crystal; symmetry; case; theory; remark; result
CaTiN2; Cmc21; -; DFT (r2SCAN); −0.61 eV and −0.47 eV on other faces; r²SCAN adsorption energy of H -0.18 eV
Li₂HgGeTe₄; I4̄2m; Cu interstitial defect; r²SCAN+rVV10; with one Li atom pushed out of its site; relaxation volume of one Cu interstitial 2.9 Å^3